formula	system	theory	remark	result
P21/c ZrO2 with 6.25% of the cations replaced by Ti	clamped to the polar phase's (001) plane at +3% biaxial strain, in its own lowest orientation, one quasi-random Zr30Ti2O64 cell	PBEsol	not checked against measurements	mean static dielectric constant at fixed strain 22.1; ε_zz(0) at fixed strain, z along the film normal, long and twofold axes perpendicular to z 25.0; mean high-frequency relative permittivity 5.39; smallest principal static relative permittivity, strain-clamped 18.2; median principal value of the static relative permittivity tensor, constant strain 23.0; largest principal static dielectric constant at fixed strain 25.2
a-Al2O3 slab with 7.2 surface OH per nm²	reaction O-H* + Hf(OiPr)4 → O-Hf(OiPr)3* + iPrOH (Hf(OiPr)4 = tetraisopropoxohafnium), 2.22 nm² cell	r2SCAN+rVV10	one patch of a glass that a learned potential made; the slab has a lower form	Hf-O distance of the bond formed in the reaction, in the product geometry 2.03 angstrom
Si(100)-(2×1), with one H on each dimer atom	N atom (in C2H6N; bonded to 2 C, and to Si of the surface) of reacted Sn(NMe2)4 (split into C6H18N3Sn (on Si) and C2H6N (on Si)), coverage 0.85 per nm²	r2SCAN ΔSCF on r2SCAN+rVV10 geometries	its lab check passed, but had no case like this; other products may be lower	N 1s core ionization energy (relative to the vacuum level of the surface with no adsorbate, calibrated using one experimental peak) 402.79 eV
underdense amorphous InGaZnO4 of density 5.53 g/cm³	O atom (bonded to 1 In, 1 Ga and 1 Zn; 2.90 Å from the defect) at an O vacancy holding two H (charge +2; as one H on metal and a hydroxyl; the missing O was bonded to 2 In, 1 Ga and 1 Zn; nearest metals Ga at 1.7 Å, Zn at 2.0 Å, In at 2.6 Å, In at 2.9 Å and Ga at 3.1 Å)	r2SCAN	such values missed their lab check; a learned potential made the glass	NQCC C_Q for ¹⁷O 5.67 MHz; asymmetry η_Q of the quadrupole coupling tensor 0.37
clean Ru(0001) surface	reaction [C4H8S]H* + RuO4 → [C4H8S]ORuO2(OH)* at a full inhibitor layer of butanethiol (bound by BuSH → C4H9S* + ½ H2; 5.7 per nm²), 1.57 nm² cell	optB88-vdW//r2SCAN+rVV10	not checked against measurements; the adsorbed precursor is ionized, so this holds only at about one per cell	transition-state energy relative to the adsorbed state 1.30 eV
a-SiO2 slab with 4.1 surface OH per nm²	reaction [C5H13O2Si]* + Ru(dmbd)(CO)3 → [C5H13O2Si]Ru(dmbd)(CO)2* + CO (Ru(dmbd)(CO)3 = tricarbonyl(2,3-dimethylbutadiene)ruthenium) at a full inhibitor layer of trimethoxy(propyl)silane (bound by Si(nPr)(OMe)3 + H* → SiC5H13O2* + CH4O; 2.8 per nm²), less one molecule per cell,, 1.45 nm² cell, gas at 10 Pa	transition-state theory on ωB97M-V//r2SCAN+rVV10	not checked against measurements; an unconfirmed saddle; one patch of a glass that a learned potential made; the slab has a lower form; with estimated vibrations	Arrhenius E_a of the reaction from the adsorbed state at 250 °C 1.98 eV; log10[k(250 °C)/s⁻¹] for the adsorbed precursor state reacting -8.0; log10 k_r (reverse reaction, k_r in s⁻¹) at 250 °C 9.3; log10 of the reaction probability at 250 °C -18.6
the gas-phase dissociative ionization e⁻ + Al(CF3)2 → Al(CF3) + CF3⁺ + 2 e⁻	-	B2GP-PLYP-D3(BJ)//ωB97X-D3(BJ)	not checked against measurements	thermochemical threshold at 0 K 10.64 eV
single gas-phase pair of neutral He and Rh atoms	lowest electronic state found, head-on collision, by centre-of-mass energy	scalar-relativistic Hartree-Fock	not checked against measurements	minimum internuclear distance at a collision energy of 1000 eV 0.2704 angstrom; minimum internuclear distance at a collision energy of 3000 eV 0.152 angstrom